TaW6Co (P4/mmm) by DFT (PBEsol) -> wavenumber of the lowest-lying optical phonon at the Brillouin zone centre (negative if imaginary) 110.3 cm-1
orthorhombic zinc metastannate (No. 38) by DFT (PBEsol) -> wavenumber of the lowest-lying optical phonon at the Brillouin zone centre (negative if imaginary) -28.43 cm-1
trigonal ordered InP₀.₃₇₅Sb₀.₆₂₅ (No. 156) by PET-OMAD-S (machine-learned potential) -> wavenumber of the lowest-lying optical phonon at the Brillouin zone centre (negative if imaginary) 18.96 cm-1
orthorhombic Br₃CuFr₄ (No. 65) by DFT (PBEsol) -> wavenumber of the lowest-lying optical phonon at the Brillouin zone centre (negative if imaginary) 19.68 cm-1, photon energy at which the absorption coefficient reaches 10 μm⁻¹ 2.447 eV, 589 nm reflectivity 14.72 %, index of refraction at 589 nm 2.245, optical extinction coefficient at a wavelength of 589 nm 0.000, index of refraction at 193 nm 1.825
orthorhombic Ag₂Cu₄Ir (No. 44) by PET-OMAD-S (machine-learned potential) -> wavenumber of the lowest-lying optical phonon at the Brillouin zone centre (negative if imaginary) 50.23 cm-1
orthorhombic As₂BaCaHg (No. 36) by PET-MAD-S 1.6 (machine-learned potential) -> wavenumber of the lowest-lying optical phonon at the Brillouin zone centre (negative if imaginary) 46.23 cm-1
tetragonal As₄W₃ (No. 139) by DFT (PBEsol) -> wavenumber of the lowest-lying optical phonon at the Brillouin zone centre (negative if imaginary) 50.11 cm-1
monoclinic Ge₂Si₇Sn₃ (No. 8) by PET-OMat-S (machine-learned potential) -> wavenumber of the lowest-lying optical phonon at the Brillouin zone centre (negative if imaginary) 34.20 cm-1
orthorhombic Co₅Ti₆ (No. 71) by DFT (PBEsol) -> wavenumber of the lowest-lying optical phonon at the Brillouin zone centre (negative if imaginary) 76.64 cm-1
monoclinic Co₂Ga₃Mg₂ (No. 12) by SevenNet-l3i5 (machine-learned potential) -> wavenumber of the lowest-lying optical phonon at the Brillouin zone centre (negative if imaginary) 82.99 cm-1
MnNi6Zn (P-6m2) by MACE-MPA-0 (machine-learned potential) -> wavenumber of the lowest-lying optical phonon at the Brillouin zone centre (negative if imaginary) 115.6 cm-1
monoclinic cadmium metasilicate, +1% [010] uniaxial strain by DFT (PBEsol) -> wavenumber of the lowest-lying optical phonon at the Brillouin zone centre (negative if imaginary) 39.74 cm-1, average electronic part of the relative permittivity 3.422, long-wavelength refractive index n_∞ averaged over polarisation directions 1.850; vs observed: unstrained CdSiO3 (orthorhombic): refractive index = 1.739 (at 589 nm, single value)
tetragonal FeHfMnSn₂ (No. 119) by DFT (PBEsol) -> wavenumber of the lowest-lying optical phonon at the Brillouin zone centre (negative if imaginary) 65.99 cm-1
triclinic C₁₁H₁₂FIN₄O₃ (No. 1) by rVV10 (remark: doubtful: the cell isn't fully relaxed) -> wavenumber of the lowest-lying optical phonon at the Brillouin zone centre (negative if imaginary) 45.54 cm-1
In4GaAs3Sb2 (Imm2) by PET-OMat-S (machine-learned potential) -> wavenumber of the lowest-lying optical phonon at the Brillouin zone centre (negative if imaginary) -96.87 cm-1
Ca2MgAuN (P4/mmm) by DFT-LDA -> wavenumber of the lowest-lying optical phonon at the Brillouin zone centre (negative if imaginary) 65.61 cm-1
orthorhombic Hf₂Mn₂Zn (No. 71) by SevenNet-l3i5 (machine-learned potential) (remark: doubtful: it relaxed to a cell whose proportions differ from the given one's by over 8%) -> wavenumber of the lowest-lying optical phonon at the Brillouin zone centre (negative if imaginary) 112.5 cm-1
rhombohedral Al₃Ga₂InP₆ (No. 146) by DFT (PBEsol) -> wavenumber of the lowest-lying optical phonon at the Brillouin zone centre (negative if imaginary) 80.53 cm-1, average electronic part of the relative permittivity 9.483, long-wavelength refractive index n_∞ averaged over polarisation directions 3.079
tetragonal Cu₂La₂Se₅ (No. 84) by DFT (PBEsol) -> wavenumber of the lowest-lying optical phonon at the Brillouin zone centre (negative if imaginary) 43.75 cm-1
rhombohedral Co₃MoRuW (No. 160) by PET-OMat-S (machine-learned potential) -> wavenumber of the lowest-lying optical phonon at the Brillouin zone centre (negative if imaginary) -86.96 cm-1
cubic CrFe₄Rh (No. 216) by SevenNet-0 (machine-learned potential) -> wavenumber of the lowest-lying optical phonon at the Brillouin zone centre (negative if imaginary) 76.02 cm-1
C6H14O5 (C2) by PET-OMat-S+D3(BJ) (machine-learned potential) -> wavenumber of the lowest-lying optical phonon at the Brillouin zone centre (negative if imaginary) 100.8 cm-1
TiNbSn2As2 (P4mm) by PET-OMAD-S (machine-learned potential) -> wavenumber of the lowest-lying optical phonon at the Brillouin zone centre (negative if imaginary) 33.99 cm-1
tetragonal Ge₂MnPdY (No. 119) by PET-OMat-S (machine-learned potential) -> wavenumber of the lowest-lying optical phonon at the Brillouin zone centre (negative if imaginary) 82.54 cm-1